DFT results

Q: What does DFT-PBEsol give for interstitial F at the metastable form of the coincidence interface of C54 TiSi2(001) with N-terminated TiN(111) (interfacial area of 1.38 nm² per solute, 7:19 surface-cell matching, rotated 4.2°, strains of -3.1% and -3.6% applied to TiN, a the shortest and c the longest lattice axis) (remark: not checked against measurements; an idealized interface, with no sites tried inside the TiN; the clean interface may be only metastable)?
A: The E_seg at the most stable site, relative to a bulk TiSi2 interstitial site (negative = bound) is -3.02 eV.